formula, space group, case, method, remark, result
SnPb₄Se₅(100), "C2/m, no. 12", t_film = 12.4 Å, HSE06, -, E_vac − E_VBM 4.82 eV
CuV₃(100), "Cmmm, no. 65", t_film = 9.2 Å, HISS, -, electron work function 3.67 eV
YbAu2, I4/mmm, "(110) surface, 7.8 Å film", SG4, doubtful, density of states within about 0.2 eV of the Fermi energy 0.287 states/eV per atom
SrSc2O4, Fd-3m, "Sn substituting for Sc, 1 in 8", r²SCAN, -, unit cell dimension a 9.311 angstrom; average distance from the impurity site to the 6 nearest atoms 2.238 angstrom; change in average atomic volume 1.783 %
CsBaIrH6, F-43m, -, vdW-DF, -, bulk modulus B 28 GPa
AlSr₂BaO, "Pmmm, no. 47", "neutral Sr monovacancy, supercell of 30 atoms", LDA, -, density of states within about 0.4 eV of the Fermi energy 0.679 states/eV per atom
YS2, P21/c, "(001) surface, 11.6 Å film", GGA-PBEsol, -, electron affinity χ 3.93 eV
beta-Ga₂O₃, -, "Zr incorporated on the Ga sublattice (4-fold site), substituted fraction x = 1/12", LDA, doubtful: it includes the strain energy of another functional's geometry, substitutional energy -2.32 eV
ZnIr₃, "I4/mmm, no. 139", "Ga incorporated on the Zn sublattice, substituted fraction x = 1/8", SOGGA, doubtful: it includes the strain energy of another functional's geometry, substitutional energy -0.51 eV
TaMg₂N₃, "C2/c, no. 15", "Se incorporated on the N sublattice (next to 3 Mg and 2 Ta), substituted fraction x = 1/24", AM05, -, theoretical largest spacing between adjacent energy levels near the Fermi level 1.488 eV; theoretical energy gap between occupied and unoccupied states 0.000 eV
B₂NAs, "C2, no. 5", "2D form, 2-layer-thick film", r2SCAN+D3(BJ), -, electron affinity χ 3.68 eV
ordered ZnSe₀.₅Te₀.₅, "R3m, no. 160", "neutral Zn monovacancy (site 2 of 8), supercell of 48 atoms", HSE06, "doubtful: the run may have ended in a false, metastable or unconverged electronic or spin state", theoretical energy gap between occupied and unoccupied states 0.000 eV
ordered MnGaAl₀.₂₅In₀.₇₅, "Imm2, no. 44", -, GGA-PBEsol, not the ground state, ΔEf -0.02 eV/atom
NiSr₂Si₃, "Pmm2, no. 25", "Cu incorporated on the Ni sublattice, substituted fraction x = 1/4", HSE06, -, substitutional energy 0.27 eV
CrMo₄W₄(010), "Fmmm, no. 69", t_film = 9.3 Å, SG4, doubtful: it includes the strain energy of another functional's geometry, surface energy γ 3.64 J m-2
chalcopyrite SnCdAs₂, "I4̄2d, no. 122", -, HSEsol, -, theoretical energy gap between occupied and unoccupied states 0.095 eV
Bi₂Ti(100), "Fddd, no. 70", t_film = 5.7 Å, GGA-PBEsol, -, density of states within about 0.2 eV of the Fermi energy 0.741 states/eV per atom
RhHfAs(101̄0), "P6̄2m, no. 189", t_film = 22.9 Å, HSE06, doubtful: it includes the strain energy of another functional's geometry, surface energy γ 2.06 J m-2
ordered Cs₁.₅Rb₀.₅KSb(112̄0), "P3m1, no. 156", t_film = 12.3 Å, sX-LDA, doubtful, E_vac − E_VBM 2.43 eV
TaTi₃C, "C2/m, no. 12", -, HSE06, -, density of states within about 0.4 eV of the Fermi energy 0.631 states/eV per atom
ordered GaTe₀.₂₅Se₀.₇₅, "Pmn2₁, no. 31", "S incorporated on the Te sublattice, substituted fraction x = 1/4", r2SCAN+D3(BJ), -, unit cell dimension a 3.805 angstrom; b-axis lattice constant 16.45 angstrom; cell length c 6.585 angstrom; average distance from the impurity site to the 3 nearest atoms 2.364 angstrom; change in average atomic volume -2.127 %
GaCoFe₂C, "P2/m, no. 10", "N incorporated on the C sublattice, substituted fraction x = 1/6", GGA-PBEsol, -, substitutional energy -0.62 eV
Co₅Fe₂Si, "Pbam, no. 55", "neutral Co-on-Si antisite, 32-atom cell, μi = μi(pure element)", PET-OMat-S (machine-learned potential), -, ΔEf 1.72 eV
Nb₁₁Hf, "C2/m, no. 12", "neutral Hf-on-Nb antisite (site 2 of 5), 36-atom cell, Nb-rich growth conditions", PET-MAD-S 1.6 (machine-learned potential), -, ΔEf 0.04 eV